La2Pt4ZnGa3 (P-4m2), neutral Pt-on-Ga antisite (5-fold site), 30-atom cell, from the pure elements by r2SCAN+SOC (remark: doubtful: it includes the strain energy of another functional's geometry) → formation energy 0.58 eV
IrB (P6_3/mmc), V_B^{0} center, 32-atom cell, Ir-rich by SevenNet-l3i5 (machine-learned potential) (remark: doubtful: it relaxed to a cell whose proportions differ from the given one's by over 8%) → formation energy -0.88 eV
Sn2TaS2Se4 (P3m1), V_Se^{0} center (site 2 of 4), 36-atom cell, from the pure elements by r2SCAN+D3(BJ) → formation energy 1.70 eV
LaY3O6 (R3), neutral Y vacancy (site 3 of 3), 70-atom cell, from the pure elements by DFT-PBEsol → formation energy 13.28 eV
InGa6As7 (I-4m2), neutral As vacancy (site 2 of 4), 28-atom cell, from the pure elements by AM05 (remark: doubtful: it includes the strain energy of another functional's geometry) → formation energy 2.92 eV
AlCr2VB4 (Pmmm), O_i^{0} center, 32-atom cell, from the pure elements by DFT (LDA) (remark: doubtful: it includes the strain energy of another functional's geometry) → formation energy -2.37 eV
YRhPdIn (F-43m), neutral Pd vacancy, 32-atom cell, from the pure elements by DFT-r2SCAN → formation energy 0.86 eV
Bi4Se2S (R-3m), neutral B interstitial, 28-atom cell, from the pure elements by SevenNet-0 (machine-learned potential) (remark: doubtful: it includes the strain energy of another functional's geometry) → formation energy 1.77 eV
SnGe (Cm), V_Ge^{0} center (next to 1 Ge and 3 Sn), 36-atom cell, Sn-rich by DFT-HSE06 (remark: doubtful: it includes the strain energy of another functional's geometry) → formation energy 2.28 eV
CuAgS (Cmcm), V_Ag^{0} center, 24-atom cell, from the pure elements by GAM → formation energy -0.24 eV
Pd3Pt4 (Immm), V_Pd^{0} center (next to 2 Pd and 10 Pt), 35-atom cell, Pd-rich by DFT-HSE06 (remark: doubtful: it includes the strain energy of another functional's geometry) → formation energy 1.07 eV
Zn2AgPd9 (P4/mmm), Ag_Zn^{0} center, 48-atom cell, from the pure elements by DFT-PBEsol → formation energy 1.19 eV
SnZn2Pt9 (P4/mmm), C_i^{0} center, 24-atom cell, from the pure elements by r2SCAN+SOC (remark: doubtful: it includes the strain energy of another functional's geometry) → formation energy 2.44 eV
GaPd14V (P4/mmm), neutral vanadium antisite on the palladium site (site 5 of 5), 32-atom cell, from the pure elements by DFT-r2SCAN → formation energy -0.93 eV
Sn3Ge7Si6 (Cm), V_Sn^{0} center (site 3 of 3), 32-atom cell, from the pure elements by DFT-PBEsol → formation energy 1.38 eV
Fe3V2Ta (P4/mmm), Vac_Ta^{0} center, 24-atom cell, from the pure elements by AM05 (remark: doubtful: it includes the strain energy of another functional's geometry) → formation energy 3.96 eV
Cd4SSeTe2 (P-4m2), Te_Se^{0} center, 32-atom cell, from the pure elements by DFT-HSE06 (remark: doubtful: it includes the strain energy of another functional's geometry) → formation energy 0.36 eV
Cu2InAlO4 (Pmma), neutral O vacancy (next to 2 Al, 1 Cu and 1 In), 32-atom cell, from the pure elements by r2SCAN+D4 → formation energy 4.24 eV
Zr4C3Si (P63/mmc), neutral H interstitial, 64-atom cell, from the pure elements by DFT-PBEsol → formation energy 0.02 eV
InSb4Te7 (P-3m1), neutral Te vacancy (site 4 of 4), 36-atom cell, from the pure elements by r2SCAN+D3(BJ) → formation energy 1.58 eV
NiPt5Ge3 (Cm), V_Ge^{0} center (next to 2 Ni and 7 Pt), 27-atom cell, from the pure elements by DFT-r2SCAN → formation energy 2.26 eV
Nb2CP (P6_3/mmc), V_Nb^{0} center, 32-atom cell, from the pure elements by DFT (LDA) (remark: doubtful: it includes the strain energy of another functional's geometry) → formation energy 4.40 eV
SnSrGeO5 (C2/c), O_i^{0} center, 32-atom cell, from the pure elements by DFT-PBEsol → formation energy 1.66 eV
Sc6Ge2PS3 (C2/m), S_Ge^{0} center, 36-atom cell, from the pure elements by DFT-r2SCAN (remark: doubtful) → formation energy -2.59 eV